Calculated properties

r2SCAN+rVV10 predicts that a Si atom (in SiH3; bonded to 3 H, and to Ge of the surface; one of 2 alike) of reacted Si2H6 (split into 2 × SiH3 (on Ge)) on bare Ge(100) p(2×2) surface with tilted dimers (surface concentration Γ = 0.78 nm⁻²) (remark: other products may be lower) has a bonded Si–H distance of 1.49 Å, an adsorbate–surface Si–Ge bond length of 2.38 Å and a z coordinate relative to the highest non-hydrogen atom of the slab without adsorbate of 1.8 Å.

r2SCAN+rVV10 gives a Si atom (in C4H12NSi; bonded to 2 H and N, and to O of the surface) of the adsorbed product of the step O-H* + SiH2(NEt2)2 → O-SiH2(NEt2)* + HNEt2 on monoclinic ZrO$_2$($\bar{1}$11) hydroxylated to 4.5 bridged OH groups/nm² (surface concentration Γ = 0.75 nm⁻²) (remark: the product may have lower forms) a bonded Si–H distance of 1.49 Å, a bonded Si–N distance of 1.76 Å, an adsorbate–surface Si–O bond length of 1.62 Å and a z coordinate relative to the highest non-hydrogen atom of the slab without adsorbate of 1.0 Å.

r2SCAN+rVV10 predicts that a Si atom (in a molecule with no bond to the surface; bonded to H and 3 N) of intact adsorbed SiH(NMe2)3 on α-cristobalite SiO$_2$ (101) with silanol number α$_{OH}$ = 4.9 nm⁻² (single silanols) (surface concentration Γ = 0.61 nm⁻²) has a bonded Si–H distance of 1.48 Å, a shortest Si–N bond of 1.71 Å, a maximum bond distance r$_{max}$(Si–N) of 1.77 Å and a z coordinate relative to the highest non-hydrogen atom of the slab without adsorbate of 1.7 Å.

r2SCAN+rVV10 predicts that a Si atom (bonded to 2 H and 2 I) of intact adsorbed SiH2I2 on bare CoSi2(111), ending in a Si-Co-Si trilayer (coverage 0.91 per nm²) (remark: at best metastable, as a reacted form is lower) has a bonded Si–H distance of 1.48 Å, a shortest Si–I bond of 2.42 Å, a maximum bond distance r$_{max}$(Si–I) of 2.53 Å and a z coordinate relative to the highest non-hydrogen atom of the slab without adsorbate of 3.3 Å.

r2SCAN+rVV10 predicts that a Si atom (bonded to H and 3 C) of intact adsorbed SiHMe3 on hydroxylated m-HfO$_2$($\bar{1}$11) slab with 2.3 singly coordinated and 2.3 bridge-bonded OH groups per nm² of surface (surface concentration Γ = 0.76 nm⁻²) has a bonded Si–H distance of 1.52 Å, a shortest Si–C bond of 1.86 Å, a maximum bond distance r$_{max}$(Si–C) of 1.87 Å and a z coordinate relative to the highest non-hydrogen atom of the slab without adsorbate of 1.7 Å.

r2SCAN+rVV10 predicts that a Si atom (bonded to 2 H and 2 N) of gaseous bis(dimethylamino)silane (SiH2(NMe2)2) (molecule in isolation) has a bonded Si–H distance of 1.49 Å and a bonded Si–N distance of 1.71 Å.

r2SCAN+rVV10 predicts that a Si atom (bonded to 3 H and N; Si-N 1.75 Å) of intact adsorbed trisilylamine on Mo(110) with one threefold-site O atom per two top-layer Mo atoms (2×1 periodicity) (surface concentration Γ = 0.89 nm⁻²) (remark: at best metastable, as a reacted form is lower) has a bonded Si–H distance of 1.48 Å and a z coordinate relative to the highest non-hydrogen atom of the slab without adsorbate of 2.8 Å.

r2SCAN+rVV10 gives a Si atom (bonded to 2 H and 2 Cl, and to O of the surface) of intact adsorbed SiH2Cl2 on amorphous InGaZnO4 with 6.9 OH per nm² (coverage 0.86 per nm²) (remark: one small patch, and a learned potential made the glass; the surface is metastable, as it has a lower form; at best metastable, as a reacted form is lower) a bonded Si–H distance of 1.47 Å, a shortest Si–Cl bond of 2.11 Å, a maximum bond distance r$_{max}$(Si–Cl) of 2.32 Å, an adsorbate–surface Si–O bond length of 1.84 Å and a z coordinate relative to the highest non-hydrogen atom of the slab without adsorbate of 0.7 Å.

r2SCAN+rVV10 predicts that a surface Si atom (bonded to H and 2 Si, and to O of the adsorbate; 0.1 Å above the adsorbate-free surface's top heavy atom) beside reacted SO2 (inserted into a surface Si-Si bond) on H/Si(100)-(2×1) (1 ML, one H per dimer atom) (surface concentration Γ = 0.85 nm⁻²) (remark: other products may be lower) has a bonded Si–H distance of 1.49 Å, a shortest Si–Si bond length of 2.33 Å, a largest bonded Si–Si distance of 2.36 Å and a Si(surface)-O(adsorbate) bond distance of 1.67 Å.

r2SCAN+rVV10 predicts that a Si atom (in C6H15NSi; bonded to H and N, and to N and 3 Ta of the surface) of reacted SiH3(NiPr2) (split into C6H16NSi (on N and Ta) and H (on Ta)) on bare, distorted (100) surface of cubic TaN (surface concentration Γ = 0.65 nm⁻²) (remark: the thin slab distorts; the surface is metastable, as it has a lower form; other products may be lower) has a bonded Si–H distance of 1.48 Å, a bonded Si–N distance of 1.90 Å, an adsorbate–surface Si–N bond length of 1.72 Å, a minimum adsorbate–substrate bond length d(Si–Ta) of 2.57 Å, a longest Si–Ta bond length to the surface of 2.87 Å and a z coordinate relative to the highest non-hydrogen atom of the slab without adsorbate of 1.5 Å.

r2SCAN+rVV10 gives a Si atom (bonded to 2 H and 2 Cl) of gaseous dichlorosilane (SiH2Cl2) (isolated molecule) a bonded Si–H distance of 1.47 Å and a bonded Si–Cl distance of 2.04 Å.

r2SCAN+rVV10 gives a surface Si atom (bonded to H and 2 Ge, and to O of the adsorbate; 0.3 Å above the adsorbate-free surface's top heavy atom) beside adsorbed atomic O on Si0.5Ge0.5(100)-(2×1), with one H on each dimer atom (coverage 0.82 per nm²) (remark: one random arrangement of the alloy; a bond of the surface opens) a bonded Si–H distance of 1.49 Å, a shortest Si–Ge bond of 2.37 Å, a maximum bond distance r$_{max}$(Si–Ge) of 2.44 Å and a Si(surface)-O(adsorbate) bond distance of 1.64 Å.